DFT results

crystal	space group	theory	remark	result
film of perovskite Ti3AlN(100) on cubic BaSnO3(100)	-	r2SCAN+rVV10	-	d_min (film–substrate) 2.10 Å; interface dipole Δ 0.219 eV
cubic NaBr(100) on a monoclinic As2Se3(010) substrate	-	r2SCAN+rVV10 with HSE06 band edges	-	valence band offset (film relative to the substrate) -1.33 eV; conduction band offset (film relative to the substrate) 2.04 eV
In0.125Ga0.875As0.625Sb0.375/In0.3125Al0.6875As0.375Sb0.625 on InP(001)	-	HSE06 + spin-orbit coupling	-	conduction band offset (second layer relative to the first layer) 0.635 eV; calculated bandgap of the first layer 0.596 eV; calculated bandgap of the second layer 1.17 eV
film of hexagonal TaSi2(10-10) on cubic CdF2(110)	-	r2SCAN+rVV10	this method failed a lab check: work of separation	ideal work of separation 2.10 J/m2
R3m MoS2(0001) on P63mc ZnO(0001)A	-	r2SCAN+rVV10	-	ideal work of separation 0.606 J/m2; d_min (film–substrate) 2.60 Å; interface dipole Δ -0.198 eV
tetragonal AlGaAs2(100) [zincblende (110)] on a B3 BeTe(110) substrate	-	r2SCAN+rVV10 with HSE06 band edges	-	valence band offset (film relative to the substrate) 0.106 eV; conduction band offset (film relative to the substrate) -0.527 eV
film of face-centered cubic Rh(110) on tetragonal SnO2(100)	-	r2SCAN+rVV10	this method failed a lab check: work of separation	ideal work of separation 1.96 J/m2
B2 NdZn(110) contact on hexagonal GaN(11-20)	-	r2SCAN+rVV10 with HSE06 band edges	this method failed a lab check: a barrier's change between two metals on one substrate; 4f levels left out	Schottky barrier Φ_n 1.07 eV; Schottky barrier Φ_p 2.13 eV
cubic LiCl(100) on an orthorhombic CsPbBr3(010) substrate	-	r2SCAN+rVV10 with HSE06 band edges	-	valence band offset (film relative to the substrate) -2.13 eV; conduction band offset (film relative to the substrate) 4.10 eV
cubic KZnF3(100) on a tetragonal Ba2ZrO4(001) substrate	-	r2SCAN+rVV10 with HSE06 band edges	-	valence band offset (film relative to the substrate) -2.07 eV; conduction band offset (film relative to the substrate) -0.303 eV
InxGa1−xAs (x = 0.25)–InxAl1−xP (x = 0.5625) heterointerface grown on In0.25Ga0.75As(001)	-	HSE06 + spin-orbit coupling	-	conduction band offset (second layer relative to the first layer) 0.527 eV; valence band offset (first layer relative to the second layer) 0.669 eV; calculated bandgap of the first layer 0.883 eV; calculated bandgap of the second layer 2.08 eV
film of tetragonal CaMoO4(001) on hexagonal CdSe(11-20)	-	r2SCAN+rVV10	-	ideal work of separation 0.508 J/m2; d_min (film–substrate) 2.39 Å; interface dipole Δ -0.390 eV
ZnO–CdxZn1−xO (x = 0.25) heterointerface grown on Cd0.25Zn0.75O(10−10)	-	HSE06 + spin-orbit coupling	-	conduction band offset (second layer relative to the first layer) -0.385 eV; calculated bandgap of the first layer 2.32 eV; calculated bandgap of the second layer 1.90 eV
Pt(001)/polar orthorhombic hafnia-type ZrO2(100) interface	-	r2SCAN+rVV10	this method failed a lab check: a work of adhesion's change between two substrates	ideal work of separation 1.43 J/m2; min(W_sep, 2γ_metal) 1.43 J/m2; Young's contact angle 115 °
film of B1 LiF(100) on cubic KCl(100)	-	r2SCAN+rVV10	-	ideal work of separation 0.238 J/m2; d_min (film–substrate) 2.57 Å; interface dipole Δ 0.326 eV
Er4Ir7Ga6	Im-3m	r²SCAN	-	average volume per atom 16.9 Å³ per atom